Task: estimate the strained cells' stresses (r²SCAN) result for Ag2MgGeTe4 (I-4) (temperature: 900, bands: hse06, carriers: holes, doping: 19).
Answer: longitudinal elastic modulus (AMSET input) 60 GPa